First-principles data

rhombohedral ordered InP$_{0.2}$As$_{0.8}$ (space group R3m) by PBE+D4 → bulk modulus 56 GPa
ordered In$_{0.5}$Ga$_{0.5}$Se, two-dimensional crystal by DFT (PBE) (remark: doubtful) → ionization energy 5.81 eV
monoclinic Ta$_{4}$Ge$_{3}$C (space group Pm) by DFT (r2SCAN) → density of states within about 0.2 eV of the Fermi level 0.450 states/eV per atom
hexagonal ordered W$_{0.25}$Mo$_{0.75}$Se$_{2}$ (space group P-6m2), -0.5% uniaxial strain along [1-100] by GFN1-xTB (tight binding) → computed smallest direct gap 1.168 eV
monoclinic In$_{4}$Ga$_{2}$P$_{3}$As$_{3}$ (space group Cm), -1% biaxial strain in the (001) plane by optB86b-vdW (remark: doubtful: the gap is so narrow that the bands may be inverted) → mean electron effective mass 0.03 m_e
Li2MnV3O8 (space group R-3m), at 2 GPa by AM05+U (remark: doubtful: it includes the strain energy of another functional's geometry) → enthalpy relative to the R3m structure 12.57 meV/atom
rhombohedral MnCo$_{3}$PbSn$_{3}$ (space group R3) by optB88-vdW → density of states within about 0.2 eV of the Fermi level 0.823 states/eV per atom, spin polarisation near the Fermi level -51.51 %, largest spin moment on one atom 2.456 μB
trigonal Cd$_{2}$Bi$_{2}$Te$_{5}$ (space group P-3m1) by rev-vdW-DF2 (remark: doubtful) → density of states within about 0.2 eV of the Fermi level 0.092 states/eV per atom
orthorhombic ordered Hf$_{0.5}$Zr$_{0.5}$GeO$_{4}$ (space group Pmmm), -1% biaxial strain in the (001) plane by DFT (PBE) → hole mass (harmonic mean over directions) 2.157 m_e, energy relative to the unstrained cell 3.888 meV/atom, mean in-plane stress, positive in tension -5.496 GPa
KLaSn2O6 (space group Amm2), +1% biaxial strain in the (010) plane by DFT (PBE) → lattice constant a 8.349 Å, lattice constant b 5.759 Å, lattice constant c 5.853 Å, density 6.034 g/cm³, mean distance to the nearest neighbour 2.210 Å, shortest distance from K to its first shell of neighbours 2.880 Å
Cd$_{2}$PI, two-dimensional crystal, on the lattice of Cd2AsI by PBE+D3(BJ) → ionization energy 4.51 eV
rhombohedral Li$_{3}$SI (space group R3) by PET-MAD-S 1.6 (machine-learned potential) (remark: without LO-TO splitting) → highest zone-center phonon frequency 461 cm-1
MgZnSSe (space group P3m1) by DFT (PBEsol) → lowest optical phonon at the zone centre (negative if imaginary) 58.89 cm⁻¹, mean electronic relative permittivity 5.497
As2SeTe2 (space group R-3m) by PET-OMat-S+D3(BJ) (machine-learned potential) → lowest optical phonon at the zone centre (negative if imaginary) 53.41 cm⁻¹
rhombohedral HfLiTeSe (space group R3m), at 8 GPa by DFT (PBEsol) → volume 19.0 Å³/atom
cubic CSiO$_{4}$ (space group F-43m) by SevenNet-0+D3(BJ) (machine-learned potential) → formation energy -1.74 eV/atom
YSc3AlN5 (space group Cm) by PET-OMAD-S (machine-learned potential) → shear modulus (Hill average) 130.0 GPa, Young's modulus (Hill average) 317.2 GPa, Poisson's ratio (Hill average) 0.220, longitudinal speed of sound in a polycrystal 8.762 km/s, transverse speed of sound in a polycrystal 5.248 km/s, elastic Debye temperature 770.6 K
rhombohedral La$_{2}$CrNiO$_{6}$ (space group R-3) by PBEsol+U → density of states within about 0.2 eV of the Fermi level 0.497 states/eV per atom, spin polarisation near the Fermi level 100 %, largest spin moment on one atom 2.322 μB
BaIn2 (space group P4/nmm) by RPBE → bulk modulus 26 GPa
orthorhombic ordered Sn$_{0.25}$Ge$_{0.25}$Si$_{0.5}$O$_{2}$ (space group Imm2), at 10 GPa by DFT (PBEsol) → longest distance from O to its first shell of neighbours 1.996 Å, change in volume -3.783 %
tetragonal Ba$_{2}$BiTaO$_{6}$ (space group P4/mmm) by DFT (PBE) → density of states within about 0.2 eV of the Fermi level 0.088 states/eV per atom
trigonal ordered Ga$_{0.75}$Al$_{0.25}$N (space group P3m1), -2.25% uniaxial strain along [0001], other dimensions held by DFT (PBE) → static dielectric constant 9.9
tetragonal scandium tantalate (ScTaO$_{4}$) (space group P-4m2) by GW (G0W0@LDA) → computed band gap 4.10 eV
monoclinic ordered Sn$_{0.5}$Ge$_{0.25}$Si$_{0.25}$O$_{2}$ (space group Pm), +0.5% biaxial strain in the (001) plane by DFT (PBE) → hole mass (harmonic mean over directions) 1.598 m_e, energy relative to the unstrained cell 0.402 meV/atom, mean in-plane stress, positive in tension 1.455 GPa
trigonal SrZn$_{2}$P$_{2}$ (space group P-3m1) by DFT (PBE) → volume 20.9 Å³/atom
face-centered cubic palladium by DFT (r2SCAN) → elastic constant C44 59.84 GPa; vs experiment: C44 = 72 GPa (cubic, single crystal, 298 K, adiabatic)
Bi2Br3I3, sheet, +2.4% uniaxial strain in its plane, at right angles to a shortest lattice vector by HSE06@PBE → computed smallest direct gap 3.554 eV
cubic perovskite strontium zirconate by DFT (PBE) → mean electron effective mass 0.51 m_e
trigonal In$_{5}$GaP$_{5}$Sb (space group P3m1) by RPBE → computed band gap 0.00 eV
rhombohedral Ag$_{2}$Mn$_{3}$VO$_{8}$ (space group R-3m) by PET-OMat-S (machine-learned potential) → volume 12.2 Å³/atom
tetragonal Sr₂HfNbO₆ (space group P4/mmm, tetragonal) by DFT (PBEsol) → formation energy -3.17 eV/atom
hexagonal thallium gallium disulfide (TlGaS$_{2}$) (space group P-6m2) by r2SCAN+rVV10 → computed band gap 0.58 eV; vs experiment: TlGaS2 (C2/c): band gap = 2.45 eV (direct)